indium tantalate(100) surface (space group #109) | r²SCAN | valence band maximum below the vacuum level 7.90 eV
NbSbF10 (space group P-1), (010) surface | r2SCAN+rVV10 | valence band maximum below the vacuum level 10.83 eV
Na2NiF4 (space group Pbam), (111) surface | r²SCAN | valence band maximum below the vacuum level 5.40 eV
K₂GeTe₄(101) surface (space group #62) | r²SCAN | valence band maximum below the vacuum level 4.36 eV
LaB₂N₃(101̄) surface (space group #4) | r²SCAN | valence band maximum below the vacuum level 2.93 eV
Li₂MgNb₄O₈(001) surface (space group #10) | r²SCAN | valence band maximum below the vacuum level 1.48 eV
SrBi₄Nb₂O₁₁Te(100) surface (space group #26) | r²SCAN | valence band maximum below the vacuum level 5.57 eV
CaWO4 (space group Cmcm), (010) surface | r²SCAN | valence band maximum below the vacuum level 7.79 eV
scheelite-type hafnium germanate(001) surface | r²SCAN | valence band maximum below the vacuum level 7.88 eV
KLiBa₂Ir₂O₉(101̄0) surface (space group #194) | r²SCAN | valence band maximum below the vacuum level 4.26 eV
Be₂SiC₂(100) surface (space group #115) | r²SCAN | valence band maximum below the vacuum level 3.96 eV
lead metatantalate(101̄4) surface (space group #166) | r²SCAN | valence band maximum below the vacuum level 6.80 eV